Simulation summary

tetragonal NiTi2 in I4/mcm
functional: r2SCAN+SOC
density of states N(E) averaged over approximately EF ± 0.2 eV: 1.350 states/eV per atom

NbV2S6 in R-3
functional: DFT-HSE06
density of states N(E) averaged over approximately EF ± 0.2 eV: 0.141 states/eV per atom
spin polarisation of the electronic states near the Fermi level: 91.55 %
highest spin moment of any atom: 1.447 μB

Co3TlAl2 in P4/mmm
functional: HSE12
density of states N(E) averaged over approximately EF ± 0.2 eV: 0.196 states/eV per atom
Hill shear modulus: 94.16 GPa
Young's modulus (Voigt–Reuss–Hill average): 239.0 GPa
C11: 333.8 GPa
C12: 88.74 GPa
C13: 108.1 GPa

tetragonal Co2CuTi3 in P4/mmm, -1.5% biaxial strain in the (001) plane
functional: DFT-r2SCAN
density of states N(E) averaged over approximately EF ± 0.2 eV: 0.693 states/eV per atom
spin polarisation of the electronic states near the Fermi level: 30.34 %
highest spin moment of any atom: 1.418 μB
E(ε) − E(0): 4.218 meV atom⁻¹
mean in-plane normal stress in the tension-positive convention: -3.147 GPa

Ti4AsSbBi2 in P2/m
functional: rev-vdW-DF2
density of states N(E) averaged over approximately EF ± 0.2 eV: 0.711 states/eV per atom

RbK3N4F2 in Cm, at 10 GPa
functional: rMS-RPBEl
density of states N(E) averaged over approximately EF ± 0.2 eV: 0.365 states/eV per atom

orthorhombic Al4CuPtY2 in Amm2, on the lattice of Sc2PtCuAl4
functional: DFT-r2SCAN
density of states N(E) averaged over approximately EF ± 0.2 eV: 0.245 states/eV per atom

Ni2CuIn in P4/mmm
functional: DFT-HSE06
density of states N(E) averaged over approximately EF ± 0.2 eV: 0.219 states/eV per atom

cubic GaMg7 in Fm-3m
functional: r2SCAN-L
density of states N(E) averaged over approximately EF ± 0.2 eV: 0.421 states/eV per atom

Nb3Se in Pm-3n
functional: WC
density of states N(E) averaged over approximately EF ± 0.2 eV: 0.629 states/eV per atom

tetragonal AlCaMgZn2 in I-4m2, -1.5% biaxial strain in the (001) plane
functional: DFT-PBEsol
density of states N(E) averaged over approximately EF ± 0.2 eV: 0.508 states/eV per atom
mean in-plane normal stress in the tension-positive convention: -0.943 GPa

tetragonal Nb3Pt2 in I4/mmm
functional: DFT-r2SCAN
density of states N(E) averaged over approximately EF ± 0.2 eV: 0.679 states/eV per atom

rhombohedral BaCdMgPd in R3m
functional: DFT-r2SCAN
density of states N(E) averaged over approximately EF ± 0.2 eV: 0.595 states/eV per atom
Fermi velocity averaged over the Fermi surface: 5.268 10⁵ m/s

orthorhombic Ca2GeP2Pd4Si in Amm2
functional: DFT-PBEsol
density of states N(E) averaged over approximately EF ± 0.2 eV: 0.421 states/eV per atom
Hill shear modulus: 43.03 GPa
Young's modulus (Voigt–Reuss–Hill average): 115.0 GPa
Poisson's ratio (Voigt–Reuss–Hill average): 0.337
longitudinal sound velocity vl (polycrystalline): 5.163 km s⁻¹
aggregate shear-wave velocity VS: 2.563 km s⁻¹

tetragonal CoRuSc4 in I422
functional: DFT-PBEsol
density of states N(E) averaged over approximately EF ± 0.2 eV: 1.039 states/eV per atom
Hill shear modulus: 24.23 GPa
Young's modulus (Voigt–Reuss–Hill average): 67.17 GPa
C11: 152.9 GPa
C12: 89.16 GPa
C13: 57.35 GPa

orthorhombic SnC (tin monocarbide) in Imm2
functional: DFT-PBEsol
density of states N(E) averaged over approximately EF ± 0.2 eV: 0.266 states/eV per atom

tetragonal AlPbRe in P4/nmm
functional: DFT-PBEsol
density of states N(E) averaged over approximately EF ± 0.2 eV: 0.635 states/eV per atom
C11: 122.7 GPa
C12: 134.2 GPa
C13: 45.23 GPa
C33: 88.52 GPa
C44: 19.17 GPa

hexagonal NNbZr2 in P63/mmc
functional: r2SCAN+D3(BJ)-ATM
density of states N(E) averaged over approximately EF ± 0.2 eV: 0.837 states/eV per atom

orthorhombic HfMg2Pt4ScSr2 in C222
functional: optPBE-vdW
density of states N(E) averaged over approximately EF ± 0.2 eV: 0.465 states/eV per atom

hexagonal AgSn2Ti6 in P-62m
functional: optB88-vdW
density of states N(E) averaged over approximately EF ± 0.2 eV: 1.093 states/eV per atom

tetragonal AlNaSi in P4/nmm
functional: DFT (LDA)
density of states N(E) averaged over approximately EF ± 0.2 eV: 0.163 states/eV per atom

trigonal F6HgLiRb in P312
functional: M11-L
density of states N(E) averaged over approximately EF ± 0.2 eV: 1.123 states/eV per atom

trigonal CoCu2InPd in P3m1
functional: DFT-r2SCAN
remark: not the ground state
density of states N(E) averaged over approximately EF ± 0.2 eV: 0.508 states/eV per atom
spin polarisation of the electronic states near the Fermi level: -30.67 %
highest spin moment of any atom: 1.949 μB

rhombohedral Ga2PdY in R-3m
functional: DFT-HSE06
density of states N(E) averaged over approximately EF ± 0.2 eV: 0.343 states/eV per atom
Fermi velocity averaged over the Fermi surface: 6.669 10⁵ m/s

trigonal Al5Ni in P-3m1
functional: WC
density of states N(E) averaged over approximately EF ± 0.2 eV: 0.391 states/eV per atom

orthorhombic AuLuPtRh in Pmmm
functional: HISS
density of states N(E) averaged over approximately EF ± 0.2 eV: 0.423 states/eV per atom
Fermi velocity averaged over the Fermi surface: 5.762 10⁵ m/s
Hill shear modulus: 79.49 GPa
Young's modulus (Voigt–Reuss–Hill average): 207.0 GPa
Poisson's ratio (Voigt–Reuss–Hill average): 0.302
longitudinal sound velocity vl (polycrystalline): 4.114 km s⁻¹

tetragonal CCoY2Zn in P4/mmm
functional: rSCAN
density of states N(E) averaged over approximately EF ± 0.2 eV: 0.563 states/eV per atom

rhombohedral CSbZr6 in R-3
functional: optB88-vdW
density of states N(E) averaged over approximately EF ± 0.2 eV: 0.732 states/eV per atom

tetragonal PtTa2W in P4/mmm, on the lattice of WMo2Pt
functional: AM05
density of states N(E) averaged over approximately EF ± 0.2 eV: 1.067 states/eV per atom

orthorhombic SiZn3 in Pmmm
functional: DFT (LDA)
density of states N(E) averaged over approximately EF ± 0.2 eV: 0.306 states/eV per atom
Fermi velocity averaged over the Fermi surface: 12.60 10⁵ m/s
directionally averaged bare plasma frequency: 11.42 eV
(ρλ)_avg over directions: 6.006 10⁻¹⁶ Ω m²

monoclinic Ir5Ta in C2/m, on the lattice of TaPt5
functional: r2SCAN+rVV10
density of states N(E) averaged over approximately EF ± 0.2 eV: 0.862 states/eV per atom

tetragonal Al3Cd5 in P4/mmm
functional: DFT (LDA)
density of states N(E) averaged over approximately EF ± 0.2 eV: 0.353 states/eV per atom